Calculated properties

* In15HgP8As8 in P1, no. 1: HSE06 calculated maximum gap around the Fermi energy 0.650 eV, calculated electronic gap between occupied and empty levels 0.000 eV
* Rb2NaIrBr6 in P-3m1, no. 164: PBEsol average volume per atom 32.8 Å^3/atom
* Zr4TiN5 in I4/m, (110) surface, 15.1 Å film: r2SCAN+SOC D(E) averaged from about 0.2 eV below to about 0.2 eV above EF 0.403 states/eV per atom
* K2PtC6N6 in P-31m, no. 162, Ga_C, 1 out of 18: HSE06 calculated electronic gap between occupied and empty levels 2.598 eV, total spin magnetic moment of the cell 1 μ_B, largest local magnetic moment (spin contribution) 0.597 μ_B